First-principles data

formula, symmetry, method, mean interatomic distance between zinc and its 4 nearest neighbouring atoms [Å]
Ge2MgN8Si2Zn3, "P1, triclinic", DFT (PBE), 2.076